CoCl2·H2O in Pna2_1, (010) slab, H-terminated, with O beneath
functional: r²SCAN+U+rVV10
out-of-plane displacement of outer hydrogen atoms (positive away from the slab centre): -0.36 Å

Bi1 Cs2 F6 Rb1 in Fm-3m, (110) slab, terminated by 2 F, with Cs2RbBiF2 beneath
functional: r2SCAN meta-GGA
out-of-plane displacement of outer fluorine atoms (positive away from the slab centre): -0.59 Å

O3 Sc1 Y1 in P6_3/mmc, (10-11) slab, terminated by a half-occupied layer of Y, with 2 O beneath
functional: r2SCAN meta-GGA
out-of-plane displacement of outer yttrium atoms (positive away from the slab centre): -0.34 Å

C14 YOs2 in P63/mmc, (0001) surface, ending in half a plane of Os over Y
functional: r2SCAN meta-GGA
out-of-plane displacement of outer osmium atoms (positive away from the slab centre): -0.44 Å

Ga1 H8 N4 Na1 in P2_1/c, (010) slab, terminated by 2 H (out of N6H4), with N (out of NaGaNH2), 2 H, H, NaGaH2 (out of NaGaNH2), H, N6H2 (out of N6H4), H and NaGaNH2 beneath
functional: r²SCAN+rVV10
out-of-plane displacement of outer hydrogen atoms (positive away from the slab centre): -0.01 Å

Pd2 Si2 Y1 in I4/mmm, (001) slab, terminated by a half-occupied layer of Y, with Si beneath
functional: r2SCAN meta-GGA
out-of-plane displacement of outer yttrium atoms (positive away from the slab centre): -0.33 Å

Mg1 Ni2 O4 in I4_1/amd, (001) slab, terminated by a half-occupied layer of Mg, with 2 O beneath
functional: r2SCAN meta-GGA
out-of-plane displacement of outer magnesium atoms (positive away from the slab centre): -1.30 Å

La1 P1 S1 Sr1 in R3m, (11-20) slab, La1 P1 S1 Sr1-terminated, with La1 P1 S1 Sr1 beneath
functional: r²SCAN+rVV10
out-of-plane displacement of outer phosphorus atoms (positive away from the slab centre): 0.01 Å
out-of-plane displacement of outer lanthanum atoms (positive away from the slab centre): -0.18 Å
out-of-plane displacement of outer sulfur atoms (positive away from the slab centre): -0.15 Å
out-of-plane displacement of outer strontium atoms (positive away from the slab centre): -0.11 Å

Al1 Sb3 Zr5 in P6_3/mcm, (10-10) slab, Sb-terminated, with Zr beneath
functional: r2SCAN meta-GGA
out-of-plane displacement of outer antimony atoms (positive away from the slab centre): 0.08 Å

CuHPO4 in R-3, (10-11) surface, ending in Cu over HO4
functional: r2SCAN meta-GGA
out-of-plane displacement of outer copper atoms (positive away from the slab centre): -0.55 Å

C15 Laves phase BaPd2 in Fd-3m, (100) surface, ending in half a plane of Pd over Ba
functional: r2SCAN meta-GGA
out-of-plane displacement of outer palladium atoms (positive away from the slab centre): -0.27 Å

B2 La1 Rh1 Ru2 in Cmmm, (001) slab, terminated by a half-occupied layer of LaB2, with Ru2Rh beneath
functional: r2SCAN meta-GGA
out-of-plane displacement of outer boron atoms (positive away from the slab centre): -0.35 Å
out-of-plane displacement of outer lanthanum atoms (positive away from the slab centre): 0.15 Å

hexagonal Na3Bi in P6_3/mmc, (10-11) slab, Na-terminated, with 2 Na beneath
functional: r²SCAN+rVV10
out-of-plane displacement of outer sodium atoms (positive away from the slab centre): -0.42 Å

Ca10 Pt7 Si3 in P6_3/mcm, (0001) slab, terminated by a half-occupied layer of Ca, with 3 Pt beneath
functional: r2SCAN meta-GGA
out-of-plane displacement of outer calcium atoms (positive away from the slab centre): 0.14 Å

Pd5SnAs in P4/mmm, (100) surface, ending in half a plane of Pd2Sn over Pd3As
functional: r2SCAN meta-GGA
out-of-plane displacement of outer palladium atoms (positive away from the slab centre): -0.17 Å
out-of-plane displacement of outer tin atoms (positive away from the slab centre): -0.12 Å

O4 Rh1 Sc1 Zn1 in Imma, (110) slab, terminated by a half-occupied layer of Zn, with 2 O beneath
functional: r2SCAN meta-GGA
out-of-plane displacement of outer zinc atoms (positive away from the slab centre): -0.90 Å

C14 TaMn2, (10-10) slab, Mn-terminated, with 2 Ta beneath
functional: r2SCAN meta-GGA
out-of-plane displacement of outer manganese atoms (positive away from the slab centre): 0.17 Å

B19 WIr, (101) slab, W-terminated, with Ir beneath
functional: r2SCAN meta-GGA
out-of-plane displacement of outer tungsten atoms (positive away from the slab centre): -0.25 Å

Ga4 Ir1 La2 Pd3 in P-4m2, (112) slab, PdGa-terminated, with La2IrPdGa2 beneath
functional: r2SCAN meta-GGA
out-of-plane displacement of outer palladium atoms (positive away from the slab centre): -0.44 Å
out-of-plane displacement of outer gallium atoms (positive away from the slab centre): -0.05 Å

Co1 Fe3 in Immm, (101) slab, terminated by a half-occupied layer of Fe, with Fe and Co beneath
functional: r2SCAN meta-GGA
out-of-plane displacement of outer iron atoms (positive away from the slab centre): -0.13 Å

β-quartz-type AlPO4, (10-10) slab, terminated by a half-occupied layer of AlP, with 2 O beneath
functional: r2SCAN meta-GGA
out-of-plane displacement of outer aluminum atoms (positive away from the slab centre): -1.44 Å
out-of-plane displacement of outer phosphorus atoms (positive away from the slab centre): -0.01 Å

Ca5 H1 P3 in P6_3/mcm, (10-10) slab, P-terminated, with Ca beneath
functional: r2SCAN meta-GGA
out-of-plane displacement of outer phosphorus atoms (positive away from the slab centre): -0.05 Å

Ni3Al7 in Im-3m, (100) surface, ending in half a plane of Al over NiAl4
functional: r2SCAN meta-GGA
out-of-plane displacement of outer aluminum atoms (positive away from the slab centre): -0.28 Å

PdZrF6 in R-3, (0001) surface, ending in half a plane of Pd over 3 F
functional: r2SCAN meta-GGA
out-of-plane displacement of outer palladium atoms (positive away from the slab centre): -1.20 Å